Computed values

When Zn$_2$SnO$_4$ (P$_{4122}$) with 25% of the Sn sites occupied by Ta (3.1×10²¹ cm⁻³) (periodic dopants in the neutral charge state, lattice vectors of the r2SCAN-relaxed undoped host, spin-orbit effects omitted) is calculated with HSE06 on r2SCAN geometries (remark: this method missed its lab check; the mass is rough, as the band is strongly mixed), the optical effective mass of the electrons is 0.668 m_e and the unscreened plasma energy is 2.52 eV.
We ran LAK on r2SCAN geometries on ZnO:Ge (P6₃mc) with [Ge] = 8.8×10²⁰ cm⁻³ (2.08% of Zn sites) (ordered neutral dopants, r2SCAN lattice parameters of the pristine host, site symmetry 3m, spin-orbit coupling neglected) (remark: the same calculation in HSE06 missed its lab check) and found that its optical effective mass of the electrons is 0.524 m_e and its unscreened plasma energy is 2.16 eV.
When AlN:O (P6₃mc) with [O] = 6.7×10²⁰ cm⁻³ (1.39% of N sites) (periodic dopants in the neutral charge state, lattice vectors of the r2SCAN-relaxed undoped host, spin-orbit effects omitted) is calculated with r²SCAN (remark: the same calculation in HSE06 missed its lab check; the sampled k-points may miss some valleys), the optical effective mass of the electrons is 0.571 m_e and the unscreened plasma energy is 1.27 eV.
We ran r²SCAN on ZnO (hexagonal, P63mc) with 6.25% P occupancy on the Zn site (2.6×10²¹ cm⁻³) (periodic charge-neutral dopants, lattice of the undoped crystal from r2SCAN, site point group m, no spin-orbit coupling) (remark: the same calculation in HSE06 missed its lab check) and found that its optical effective mass of the electrons is 0.667 m_e and its unscreened plasma energy is 2.34 eV.
We ran r²SCAN on substitutionally In-doped MgZnO$_2$ (Pmc21, 12.5% of Mg sites, 2.6×10²¹ cm⁻³) (periodically doped ordered alloy, neutral impurities, r2SCAN cell parameters from before doping, excluding SOC) (remark: the same calculation in HSE06 missed its lab check; the mass is rough, as the band is strongly mixed) and found that its optical effective mass of the electrons is 0.671 m_e and its unscreened plasma energy is 2.33 eV.